DFT results

| Formula | Space group | Functional | Result |
|---|---|---|---|
| Ti5CuSb3 | P6_3/mcm | r2SCAN | elastic constant (C11) 240 GPa; elastic constant (C12) 88.7 GPa; elastic constant (C13) 60.0 GPa; elastic constant (C33) 261 GPa; elastic constant (C44) 66.1 GPa |
| Pd4AuBi | C2/m | r2SCAN | plasma frequency 4.88 eV; rms Fermi velocity 5.99 ×10⁵ m/s; resistivity times mean free path 13.3 ×10⁻¹⁶ Ω m²; lowest plasma frequency 4.10 eV; highest plasma frequency 5.32 eV; resistivity times mean free path along best axis 10.8 ×10⁻¹⁶ Ω m² |